{"formula": "In2Mg15Ba2", "sg": "R-3m, rhombohedral", "xc": "r2SCAN", "mean Bader charge (Ba) [e]": 1.06, "mean Bader charge (In) [e]": -1.65}
{"formula": "Bi2CuCs5", "sg": "R-3m, rhombohedral", "xc": "r2SCAN+rVV10", "nearest neighbours (Cu–Bi) [Å]": 2.55, "nearest neighbours (Cs–Cu) [Å]": 3.80, "nearest neighbours (Cs–Bi) [Å]": 3.85, "nearest neighbours (Cs–Cs) [Å]": 3.99}
{"formula": "Bi2AgBa7O2", "sg": "I4/mmm, tetragonal", "xc": "r2SCAN+rVV10", "states at Fermi level with spin-orbit coupling [per eV per atom]": 0.16}
{"formula": "Au2CsSbSe4", "sg": "I222, orthorhombic", "xc": "r2SCAN with spin–orbit coupling", "valence spin splitting [meV]": 56, "valence spin splitting coefficient α [eV Å]": 0.31, "conduction spin splitting [meV]": 6, "conduction spin splitting coefficient α [eV Å]": 0.18}
{"formula": "Ti3V2Ge3", "sg": "P63/mcm", "xc": "r2SCAN", "bulk modulus [GPa]": 145}
{"formula": "Ta3V2Mo", "sg": "Cmmm", "xc": "r2SCAN", "states at the Fermi level per eV per atom of its element (Ta 5d)": 0.61, "states at the Fermi level per eV per atom of its element (V 3d)": 0.95, "states at the Fermi level per eV per atom of its element (Mo 4d)": 0.51}
{"formula": "AuTaTi2", "sg": "P4/mmm, tetragonal", "xc": "r2SCAN", "formation energy [eV/atom]": -0.3}
{"formula": "AsS", "sg": "P212121", "xc": "r2SCAN+rVV10", "elastic constant (C11) [GPa]": 22.0, "elastic constant (C12) [GPa]": 7.3, "elastic constant (C13) [GPa]": 6.4, "elastic constant (C22) [GPa]": 18.5, "elastic constant (C23) [GPa]": 4.0, "elastic constant (C33) [GPa]": 11.8}